Simulation summary

formula  space group  case  theory  remark  c-axis lattice parameter [Å]  shortest Li–neighbor distance in the first coordination shell [Å]  maximum distance from Li to its first-shell neighbors [Å]
LiGe2  R-3m  +1% uniaxial strain along [0001]  r2SCAN  doubtful  13.46  2.746  2.855